Simulation summary

tetragonal RhPt₂Sn in P4/mmm, uniaxial [110] strain of +1.2% by hybrid DFT (HSE06) -> average DOS within approximately ±0.2 eV of the Fermi level 0.496 states/eV per atom, average Fermi velocity 3.525 10⁵ m/s, E(ε) − E(0) 1.671 meV per atom, applied uniaxial stress (σ > 0 for tension) 2.943 GPa